Calculated properties

[r2SCAN+rVV10] a free-standing (011) film of 8 cation layers cut from polar orthorhombic (Pca21) ZrO2, polar axis c, with 2 × (F⁻ added on the positive face and O replaced by F on the negative face) per 38 Å² cell (remark: not checked against measurements; it may have no barrier to the lower form; only metastable): polar displacement at the film centre normalised to bulk, projected on the bulk polarisation direction = 189 %, mid-film cation–anion polar displacement (in-plane magnitude) = 0.376 Å, cation off-centring towards the positive face, measured relative to the anions at the film centre = 0.397 Å
[r2SCAN+rVV10] unsupported 6-cation-layer (001) slab cleaved from ferroelectric o-Hf0.5Zr0.5O2 (Pca21), polar axis c, Hf and Zr in alternate planes, in-plane lattice relaxed, with areas as cut, with 1 × (OH⁻ added on the positive face and H⁺ added on the negative face) per 26 Å² cell (remark: not checked against measurements): polar displacement at the film centre normalised to bulk, projected on the bulk polarisation direction = 109 %, mid-film cation–anion polar displacement (in-plane magnitude) = 0.004 Å, cation off-centring towards the positive face, measured relative to the anions at the film centre = 0.316 Å